Simulation summary

Cd2Mg5O7 (R3m) | PBEsol0+SOC | theoretical VBM–CBM gap 2.22 eV